First-principles data

crystal	system	functional	remark	ΔBE(Ga 2p) relative to the Ga mean in the defect-free film [eV]
a-Ga<sub>2</sub>O<sub>3</sub>	Ga atom (with a share of the trapped electrons; neighbours O at 1.90, 1.93 and 1.96 Å; nearest metal Ga at 2.43 Å; 1.86 Å from the defect) at an O vacancy holding one H (charge -1; as H on metal; the missing O was bonded to 3 Ga; nearest metals Ga at 1.9 Å, Ga at 1.9 Å, Ga at 2.0 Å, Ga at 2.6 Å and Ga at 3.2 Å)	LAK ΔSCF on r²SCAN geometries	not checked against measurements; a learned potential made the glass; metals trap two of the electrons; without the cell's charged background, about 0.2 eV higher per unit of positive charge	-0.43
amorphous InGaZnO_x (In/Ga/Zn molar ratio 3/1/1)	Ga atom (neighbours O at 1.83, 1.84, 1.92 and 2.01 Å; H at 1.79 Å; nearest metal Ga at 2.99 Å; 1.79 Å from the defect) at an O vacancy with one H 2.1 Å away (charge -1; as H on metal; the missing O was bonded to 1 In and 3 Zn; the metals nearest to the vacant site are Zn at 1.6 Å, Zn at 1.9 Å, In at 2.0 Å, Zn at 2.7 Å and Zn at 3.3 Å)	HSE06 ΔSCF on r²SCAN geometries	not checked against measurements; a learned potential made the glass; it may ionize in a larger cell; metals trap two of the electrons, and in HSE06 such forms are almost never as stable as charge +1; without the cell's charged background, about 0.2 eV higher per unit of positive charge	-0.27